When Ba_Dy in C-type dysprosium oxide (on the 8a site with 6 O neighbours at a mean 2.28 Å) is calculated with r2SCAN, the nearest-neighbor Ba-O distance (charge state +1) is 2.55 angstrom, the off-centre displacement of the Ba atom at charge +1 is 0.16 angstrom, the nearest-neighbor Ba-O distance (charge state 0) is 2.56 angstrom and the off-centre displacement of the Ba atom at charge 0 is 0.06 angstrom.